{"compound": "C4H16B10", "space_group": "C2/c, no. 15", "method": "r2SCAN+SOC", "valence-band spin splitting Δ_v [meV]": 0.00, "k-linear spin-splitting coefficient of the valence band [eV Å]": 0.00, "magnitude of the conduction-band spin splitting [meV]": 0.00, "linear spin-splitting coefficient of the conduction band [eV Å]": 0.00}